Simulation summary

| Compound | Space group | System | Functional | Remark | Result |
|---|---|---|---|---|---|
| intermetallic TiPt<sub>3</sub> | I4/mmm | (100) surface, 5.8 Å slab | r2SCAN | - | average DOS within approximately ±0.2 eV of the Fermi level 1.028 states/eV per atom |
| intermetallic Nb<sub>2</sub>Co<sub>2</sub>In | P4/mbm | (100) surface, 3.5 Å slab | PBEsol | - | average DOS within approximately ±0.2 eV of the Fermi level 1.320 states/eV per atom; spin polarisation in the vicinity of the Fermi level -12.67 %; highest spin magnetic moment among all atomic sites 0.534 μ_B |
| intermetallic BaPtAl<sub>2</sub> | Cmcm | (001) surface, 7.3 Å slab | rMS-RPBEl | doubtful | average DOS within approximately ±0.2 eV of the Fermi level 0.682 states/eV per atom |
| intermetallic YPt<sub>5</sub>Al<sub>2</sub> | I4/mmm | (100) surface, 6.1 Å slab | r2SCAN | doubtful | average DOS within approximately ±0.2 eV of the Fermi level 0.316 states/eV per atom |
| hafnium rhodium germanide HfRh<sub>3</sub>Ge<sub>2</sub> | P6<sub>3</sub>/mmc | (10-10) surface, 11.0 Å slab | HSE06 | - | average DOS within approximately ±0.2 eV of the Fermi level 0.273 states/eV per atom |
| HfCoNiIn | F-43m | (110) surface, 6.6 Å film | r2SCAN | - | average DOS within approximately ±0.2 eV of the Fermi level 0.436 states/eV per atom; spin polarisation in the vicinity of the Fermi level 2.38 %; highest spin magnetic moment among all atomic sites 1.562 μ_B |
| calcium silver gallium sulfide CaAg<sub>2</sub>GaS<sub>4</sub> | I-42m | (100) surface, 6.8 Å slab | LDA | - | average DOS within approximately ±0.2 eV of the Fermi level 0.602 states/eV per atom |
| HfAlC2 | P4/mmm | (110) surface, 13.5 Å film | LDA | - | average DOS within approximately ±0.2 eV of the Fermi level 0.605 states/eV per atom |
| VPtGa | I4mm | - | HSEsol | - | average DOS within approximately ±0.2 eV of the Fermi level 0.535 states/eV per atom; mean carrier speed at the Fermi energy 3.017 10⁵ m/s |
| Ni4S | - | (001) film, about 10 Å thick, with Pd for the outermost Ni | PBEsol | - | average DOS within approximately ±0.2 eV of the Fermi level 0.805 states/eV per atom |
| Hf3NbCN2 | Imm2 | (010) surface, 9.0 Å film | r²SCAN+SOC | - | average DOS within approximately ±0.2 eV of the Fermi level 0.509 states/eV per atom |
| intermetallic Ba<sub>2</sub>In<sub>6</sub>Sn | P-3m1 | (10-10) surface, 11.7 Å slab | PBEsol | doubtful | average DOS within approximately ±0.2 eV of the Fermi level 0.541 states/eV per atom |
| vanadium monoxide (VO) | P4/nmm | (001) surface, 8.9 Å slab | PBEsol+U | - | average DOS within approximately ±0.2 eV of the Fermi level 0.284 states/eV per atom; spin polarisation in the vicinity of the Fermi level -69.41 %; highest spin magnetic moment among all atomic sites 2.088 μ_B |
| Sc<sub>6</sub>SiTe<sub>5</sub> | C2/m | (010) surface, 18.3 Å slab | r2SCAN | - | average DOS within approximately ±0.2 eV of the Fermi level 0.642 states/eV per atom |
| dysprosium copper antimonide DyCuSb<sub>2</sub> | P4/nmm | - | r2SCAN | - | average DOS within approximately ±0.2 eV of the Fermi level 0.815 states/eV per atom; spin polarisation in the vicinity of the Fermi level -65.78 %; highest spin magnetic moment among all atomic sites 4.583 μ_B |
| TiPtAu | I4mm | (110) surface, 9.4 Å film | HSE06 | - | average DOS within approximately ±0.2 eV of the Fermi level 0.367 states/eV per atom |